First-principles data

[rev-vdW-DF2] Q³ α-cristobalite SiO2(101) surface (4.9 SiOH nm⁻²), band of the bend of OH bonded to Si (mixed with the Si-O stretch of OH bonded to Si; motion of the slab's own bonds; one mode per cell) at the reacting site before the step O-H* + SiH2I2 → O-SiH2I* + HI, supercell cross-section 1.6 nm² (remark: such values missed their lab check in r2SCAN+rVV10): harmonic vibrational frequency = 976 cm⁻¹
[PBEsol] Si(100)-(2×1)-H phase with all dimers doubly occupied as H–Si–Si–H, band of the Si-H stretch of SiH bonded to three Si (5 modes per cell) at the reacting site before the step Si-H* + MoOCl4 → Si-MoOCl3* + HCl, supercell cross-section 1.2 nm²: intensity-weighted band center in the harmonic approximation = 2097 cm⁻¹
[PBEsol at r²SCAN's lattice] polar orthorhombic HfO2 in Pca21, Sc-H pair (Sc_Hf–H_i), charge 0, C1 symmetry, local vibrational mode: the highest of 3, mainly a stretch of O-H: harmonic frequency = 3429 cm⁻¹